compound; space group; method; remark; net magnetic moment μ [μ_B/atom]
Zn14AuGaTi16O48; #146; HSEsol; -; 0.00
Zr2TcRu; #225; r2SCAN meta-GGA; -; 0.00
Cu2GaAlO4; P-3m1; r²SCAN+rVV10; -; 0.00
EuInN; #129; r2SCAN meta-GGA; -; 2.23
Ga24GeSi7C8N24; #8; r²SCANh; -; 0.00
Cs3CoBr5; I4/mcm; r²SCAN+rVV10; the magnetic order is undecided; 0.33
ScBr; R-3m; r2SCAN meta-GGA; the magnetic order is undecided; 0.42
TlPd2Te3; P-3m1; r²SCAN+rVV10; -; 0.00